Task: estimate the HSE06 + spin-orbit coupling result for triclinic NbS$_{3}$.
Answer: undoped Seebeck coefficient (best conducting, 600 K) -979 μV/K, undoped Seebeck coefficient (best conducting, 900 K) -707 μV/K, undoped Seebeck coefficient (second, 600 K) -422 μV/K, undoped Seebeck coefficient (second, 900 K) -295 μV/K, undoped Seebeck coefficient (third, 600 K) 644 μV/K and undoped Seebeck coefficient (third, 900 K) 493 μV/K

Task: estimate the r2SCAN + spin-orbit coupling result for Sc$_{2}$Ba$_{3}$S$_{6}$ (I4/mmm).
Answer: undoped Seebeck coefficient (900 K) 132 μV/K

Q: What does HSE06 + spin-orbit coupling give for PtSnS4 (P2/m)?
A: The undoped Seebeck coefficient (best conducting, 900 K) is 232 μV/K, the undoped Seebeck coefficient (second, 900 K) is -277 μV/K and the undoped Seebeck coefficient (third, 900 K) is -731 μV/K.

Q: What does r2SCAN + spin-orbit coupling give for BiTe$_{2}$ (C2/m) (remark: The undoped crystal's own electrons and holes change the coefficient by 10 μV/K or more up to 10¹⁹ per cm³ at 300 K, up to 10¹⁹ at 600 K and up to 10²⁰ at 900 K, and the second set's often at heavier doping and lower temperature too. Those values hang on the gap, and on giving electrons and holes the same relaxation time. r2SCAN usually makes a gap too narrow. HSE06 gives these bands a gap of 0.15 eV)?
A: The undoped Seebeck coefficient (best conducting, 300 K) is -70 μV/K, the undoped Seebeck coefficient (best conducting, 600 K) is -50 μV/K, the undoped Seebeck coefficient (best conducting, 900 K) is -21 μV/K, the undoped Seebeck coefficient (second, 300 K) is 100 μV/K, the undoped Seebeck coefficient (second, 600 K) is 82 μV/K and the undoped Seebeck coefficient (second, 900 K) is 85 μV/K.

Q: What does HSE06 + spin-orbit coupling give for AlSiP (P3m1)?
A: The undoped Seebeck coefficient (900 K) is -262 μV/K.

Task: estimate the HSE06 + spin-orbit coupling result for CuScZrSe4 (Imma).
Answer: undoped Seebeck coefficient (300 K) -122 μV/K, undoped Seebeck coefficient (600 K) -46 μV/K and undoped Seebeck coefficient (900 K) -20 μV/K

Q: What does r2SCAN + spin-orbit coupling give for Ir$_{2}$CaGe$_{2}$ (I4/mmm) (remark: The undoped crystal's own electrons and holes change the coefficient by 10 μV/K or more up to 10²¹ per cm³ at 300 K, up to 10²¹ at 600 K and up to 10²¹ at 900 K, and the second set's often at heavier doping and lower temperature too. Those values, of which some even have their sign reversed, hang on the overlap, and on giving electrons and holes the same relaxation time)?
A: The undoped Seebeck coefficient (300 K) is -1 μV/K, the undoped Seebeck coefficient (600 K) is -1 μV/K and the undoped Seebeck coefficient (900 K) is -2 μV/K.

Q: What does HSE06 + spin-orbit coupling give for ordered Mg$_{0.2}$Hg$_{0.8}$Se (I-4m2)?
A: The undoped Seebeck coefficient (300 K) is -459 μV/K, the undoped Seebeck coefficient (600 K) is -235 μV/K and the undoped Seebeck coefficient (900 K) is -167 μV/K.

Q: What does r2SCAN + spin-orbit coupling give for barium thorium selenide (Ba<sub>3</sub>ThSe<sub>7</sub>) (No. 44) (remark: The undoped crystal's own electrons and holes change the coefficient by 10 μV/K or more up to 10¹⁹ per cm³ at 900 K, and the second set's often at heavier doping and lower temperature too. Those values hang on the gap, and on giving electrons and holes the same relaxation time. r2SCAN usually makes a gap too narrow. HSE06 gives these bands a gap of 1.72 eV)?
A: The undoped Seebeck coefficient (600 K) is -812 μV/K and the undoped Seebeck coefficient (900 K) is -615 μV/K.

Task: estimate the r2SCAN + spin-orbit coupling result for PtS$_{2}$ (R-3m) (remark: The undoped crystal's own electrons and holes change the coefficient by 10 μV/K or more up to 10¹⁹ per cm³ at 900 K, and the second set's often at heavier doping and lower temperature too. Those values, of which some even have their sign reversed, hang on the gap, and on giving electrons and holes the same relaxation time. r2SCAN usually makes a gap too narrow. HSE06 gives these bands a gap of 1.55 eV).
Answer: undoped Seebeck coefficient (600 K) -485 μV/K and undoped Seebeck coefficient (900 K) -340 μV/K

Task: estimate the HSE06 + spin-orbit coupling result for TaSiAs (P4/nmm).
Answer: undoped Seebeck coefficient (300 K) 7 μV/K, undoped Seebeck coefficient (600 K) 2 μV/K and undoped Seebeck coefficient (900 K) 0 μV/K

Task: estimate the HSE06 + spin-orbit coupling result for wurtz-stannite GaCd$_{2}$AgSe$_{4}$.
Answer: undoped Seebeck coefficient (a, 900 K) -685 μV/K, undoped Seebeck coefficient (b, 900 K) -587 μV/K and undoped Seebeck coefficient (c, 900 K) -690 μV/K

Q: What does HSE06 + spin-orbit coupling give for AgCd2AlO4 (I-42m)?
A: The undoped Seebeck coefficient (900 K) is -579 μV/K.

Q: What does HSE06 + spin-orbit coupling give for GaCdSbTe (R3m)?
A: The undoped Seebeck coefficient (300 K) is -457 μV/K, the undoped Seebeck coefficient (600 K) is -272 μV/K and the undoped Seebeck coefficient (900 K) is -195 μV/K.

Task: estimate the r2SCAN + spin-orbit coupling result for MgCa$_{2}$Sb$_{2}$ (Cmc2$_{1}$) (remark: The undoped crystal's own electrons and holes change the coefficient by 10 μV/K or more up to 10¹⁸ per cm³ at 900 K, and the second set's often at heavier doping and lower temperature too. Those values hang on the gap, and on giving electrons and holes the same relaxation time. r2SCAN usually makes a gap too narrow. HSE06 gives these bands a gap of 0.85 eV).
Answer: undoped Seebeck coefficient (600 K) -113 μV/K and undoped Seebeck coefficient (900 K) -111 μV/K

Q: What does r2SCAN + spin-orbit coupling give for Cu2GaBSe4 (I-4)?
A: The undoped Seebeck coefficient (900 K) is -492 μV/K.